Nb3SiN (Cmcm, #63), (110)-oriented surface, 12.5 Å film
functional: GGA-PBEsol
E_surf: 2.67 J/m2

Fe2Co3Ni2 intermetallic (R3m, #160), (11-20)-oriented surface, 6.2 Å film
functional: EAM (force field)
E_surf: 2.06 J/m2

Ti3Ni5 (P4/mmm), (110) surface, 6.5 Å film
functional: SevenNet-l3i5 (machine-learned potential)
E_surf: 1.44 J/m2

potassium technetium oxide (KTcO3) (P21/m, #11), (001)-oriented surface, 6.5 Å film
functional: HSE
remark: doubtful: it includes the strain energy of another functional's geometry
E_surf: 0.13 J/m2

magnesium cadmium zinc telluride (MgCdZn2Te4) (R3m, #160), (11-20)-oriented surface, 4.4 Å film
functional: LDA
remark: doubtful: it includes the strain energy of another functional's geometry
E_surf: 0.39 J/m2

CaFePN (P4/nmm, #129), (100)-oriented surface, 7.3 Å film
functional: HSE
remark: doubtful: it includes the strain energy of another functional's geometry
E_surf: 1.14 J/m2

Ag2SiAs2 (I-42d, #122), (110)-oriented surface, 14.4 Å film
functional: LDA
remark: doubtful: it includes the strain energy of another functional's geometry
E_surf: 0.60 J/m2

FeCo2 intermetallic (C2/m, #12), (110)-oriented surface, 3.4 Å film
functional: GGA-PBEsol
E_surf: 2.77 J/m2

chromium niobium molybdenum nitride (Cr2NbMoN4) (P3m1, #156), (11-20)-oriented surface, 5.6 Å film
functional: GGA-PBEsol
remark: doubtful
E_surf: 2.60 J/m2

RhCu5 intermetallic (P4/mmm, #123), (110)-oriented surface, 11.0 Å film
functional: HISS
remark: doubtful: it includes the strain energy of another functional's geometry
E_surf: 1.57 J/m2

magnesium tin zinc oxide (MgSnZn2O4) (Cm, #8), (010)-oriented surface, 8.4 Å film
functional: r²SCAN
E_surf: 0.54 J/m2

magnesium zinc oxide (MgZn2O3) (P-3m1, #164), (10-10)-oriented surface, 10.4 Å film
functional: TM
remark: doubtful: it includes the strain energy of another functional's geometry
E_surf: 2.75 J/m2

Ca2SnSe4 (Pbam), (010) surface, 17.5 Å film
functional: HSEsol
remark: doubtful: it includes the strain energy of another functional's geometry
E_surf: 0.64 J/m2

SrNiCu2Ga4 intermetallic (R-3m, #166), (10-10)-oriented surface, 4.7 Å film
functional: HSE
remark: doubtful: it includes the strain energy of another functional's geometry
E_surf: 0.96 J/m2

NiSn3 intermetallic (P63/m, #176), (0001)-oriented surface, 7.9 Å film
functional: GGA-PBEsol
E_surf: 0.70 J/m2

Mg3Sc4Cu intermetallic (P4/mmm, #123), (110)-oriented surface, 11.5 Å film
functional: MACE-MPA-0 (machine-learned potential)
E_surf: 1.03 J/m2

TiCu8 intermetallic (I4/mmm, #139), (110)-oriented surface, 10.9 Å film
functional: HSEsol
remark: doubtful: it includes the strain energy of another functional's geometry
E_surf: 1.46 J/m2

LaScPd2 intermetallic (P4/mmm, #123), (110)-oriented surface, 7.2 Å film
functional: r²SCAN
E_surf: 0.93 J/m2

Pt8In intermetallic (I4/mmm, #139), (100)-oriented surface, 8.4 Å film
functional: r2SCAN+SOC
remark: doubtful: it includes the strain energy of another functional's geometry
E_surf: 2.12 J/m2

titanium tantalum boride (TiTaB3) (Cmcm, #63), (001)-oriented surface, 10.7 Å film
functional: MACE-MPA-0 (machine-learned potential)
E_surf: 3.55 J/m2

magnesium cadmium mercury telluride (Mg2Cd2HgTe5) (Imm2, #44), (100)-oriented surface, 4.6 Å film
functional: r²SCAN
E_surf: 0.25 J/m2

magnesium scandium nitride (MgSc2N) (P63/mmc, #194), (10-10)-oriented surface, 13.9 Å film
functional: PET-OMAD-S (machine-learned potential)
E_surf: 1.35 J/m2

Sc3CoZn2 intermetallic (P4/mmm, #123), (110)-oriented surface, 9.0 Å film
functional: r²SCAN
E_surf: 1.53 J/m2

In2Ga3As2Sb3 (Imm2, #44), (100)-oriented surface, 8.6 Å film
functional: r2SCAN+D3(BJ)-ATM+SOC
remark: doubtful: it includes the strain energy of another functional's geometry
E_surf: 0.62 J/m2

Ca2Ag3In2 intermetallic (C2/m, #12), (100)-oriented surface, 15.3 Å film
functional: GGA-PBEsol
E_surf: 0.75 J/m2

Rh4Ni5 intermetallic (I4/mmm, #139), (100)-oriented surface, 15.5 Å film
functional: r2SCAN+rVV10
remark: doubtful: it includes the strain energy of another functional's geometry
E_surf: 2.88 J/m2

Ti4Ru5Ga intermetallic (P4/mmm, #123), (110)-oriented surface, 6.5 Å film
functional: PET-OMat-S (machine-learned potential)
E_surf: 2.39 J/m2

LiCdPSe4 (I-4, #82), (100)-oriented surface, 9.3 Å film
functional: GGA-PBEsol
E_surf: 0.25 J/m2

Ti2Ta2Zn intermetallic (Fmmm, #69), (010)-oriented surface, 8.7 Å film
functional: r2SCAN+SOC
remark: doubtful: it includes the strain energy of another functional's geometry
E_surf: 2.02 J/m2

tin monoxide (SnO) (P212121, #19), (010)-oriented surface, 13.6 Å film
functional: MACE-MPA-0 (machine-learned potential)
E_surf: 0.46 J/m2

FeCoNi2 (P-3m1), (11-20) surface, 6.2 Å film
functional: PET-OMat-S (machine-learned potential)
E_surf: 2.43 J/m2

Au2In intermetallic (I4/mcm, #140), (101)-oriented surface, 13.6 Å film
functional: HSE
remark: doubtful: it includes the strain energy of another functional's geometry
E_surf: 0.73 J/m2